Formula & Method & Double refraction at 1064 nm (if that is longer than the direct-gap wavelength) & Index of refraction at λ = 1064 nm (if hν is below the direct bandgap) \\
\hline
zinc-blende Sn0.5Si0.5 & r²SCAN+rVV10 with independent particles and G0W0's gap, at 1064 nm & 0.000 & 3.93 \\